Calculated properties

formula  symmetry  case  theory  remark  result
3-atom rhenium nucleus on the clean α-Al$_2$O$_3$(0001) surface  -  lowest form found, unreacted with the surface  r2SCAN+rVV10  this method missed its lab check  binding energy per atom against isolated adatoms (positive if bound) 2.43 eV; energy to detach one atom as an isolated adatom 3.41 eV; energy per atom relative to the bulk metal 3.83 eV; binding energy per atom against free atoms (positive if bound) 4.12 eV
B20 CoSi  P213  Sb on Si's site  DFT (PBEsol)  a doubtful electronic state; not checked against measurements  lowest principal value of the elastic dipole (positive if it expands the crystal) 13.1 eV; middle principal value of the elastic dipole (positive if it expands the crystal) 13.1 eV; highest principal value of the elastic dipole (positive if it expands the crystal) 16.4 eV
gas-phase dissociative ionization e⁻ + TiCp(OMe) → Ti(OMe)⁺ + Cp + 2 e⁻  -  -  PBE0-D3(BJ)//ωB97X-D3(BJ)  not checked against measurements  thermochemical threshold energy at 0 K 10.61 eV
CH$_3$CH(CH$_3$)OH* → CH$_3$CH(CH$_3$)O* + H* on Ir(111)  -  -  harmonic transition-state theory on rev-vdW-DF2  this method missed its lab check on barriers  log10 of the forward rate constant in s⁻¹ (200 °C) 7.0; log10 of the forward rate constant in s⁻¹ (300 °C) 8.0; log10 of the forward rate constant in s⁻¹ (400 °C) 8.6; log10 of the backward rate constant in s⁻¹ (300 °C, per site at unit coverages) 7.7; log10 of the reaction probability per collision from the gas (300 °C) -1.6
the gas-phase dissociative electron attachment e⁻ + SnMe3(SMe) → SnMe2(SMe)⁻ + CH3  -  -  r2SCAN-D4//ωB97X-D3(BJ)  not checked against measurements  thermochemical threshold energy at 0 K 0.63 eV
Pd2Al3  P-3m1  interstitial Al  RPBE + dilute-defect thermodynamics  not checked against measurements  effective formation energy at low temperature (stoichiometric crystal) 0.65 eV
Ni$_5$Al$_3$  Cmmm  0.2 at.% excess Al, with the a axis shorter than b  r2SCAN + transition-state theory with r2SCAN vibrations  this method missed its lab check on diffusion in compounds; a lower path may exist  Arrhenius activation energy at 300 °C of the net-transport (not tracer) diffusivity of whole formula units (along b) 3.21 eV; log10 of the net-transport (not tracer) diffusivity of whole formula units in cm²/s at 100 °C (along b) -45.9; log10 of the net-transport (not tracer) diffusivity of whole formula units in cm²/s at 300 °C (along b) -30.8; log10 of the net-transport (not tracer) diffusivity of whole formula units in cm²/s at 400 °C (along b) -26.6; prefactor of the net-transport (not tracer) diffusivity of whole formula units (along b) 0.003 cm²/s; activation volume of the net-transport (not tracer) diffusivity of whole formula units (along b) 0.91 atomic volumes
an adatom of Ga on free-standing monolayer GaS  -  -  r2SCAN+rVV10  not checked against measurements  binding energy of the free neutral atom to the sheet (positive if bound) 0.79 eV
nickel monoaluminide (NiAl)  Pm-3m  vacancy-assisted Rh migration, on Ni's site, paired with a vacancy of Ni  optB86b-vdW on r2SCAN geometries  not checked against measurements; activation energies built on it missed their lab check  migration barrier (in all three dimensions) 2.93 eV; top of the highest hop in which the guest moves (above the lowest guest-vacancy pair) 2.93 eV
amorphous Si$_3$N$_4$, surface groups: 4.3 NH$_2$/nm² + 4.3 NH/nm²  -  reaction N-H* + MoO2Cl2 → N-MoO2Cl* + HCl at a full inhibitor layer of trichloro(propyl)silane (bound by Si(nPr)Cl3 + H* → SiC3H7Cl2* + HCl; 2.6 per nm²), 1.16 nm² cell  rev-vdW-DF2//r2SCAN+rVV10  not checked against measurements; from a constrained structure, not a true saddle; its edge-sharing tetrahedra may be unusually reactive; one patch of a glass that a learned potential made; the products lie above the transition state; the slab has a lower form  transition-state energy (relative to the separated reactants) 0.51 eV
isolated neutral Sc–Cu atom pair  -  lowest electronic state found, relative to the separate atoms  scalar-relativistic MP2  not checked against measurements  interaction energy (2 Å apart) -0.661 eV; interaction energy (2.2 Å apart) -1.273 eV
single V atom on freestanding monolayer h-BN with one N vacancy  -  -  r2SCAN+rVV10  this method missed its lab check; a lower state that displaces an atom of the sheet isn't counted  binding energy (at its deepest site, against the free atom, positive if bound) 2.61 eV; energy relative to bulk V (at its deepest site) 2.30 eV; energy relative to an adatom on the pristine sheet (at its deepest site) -1.94 eV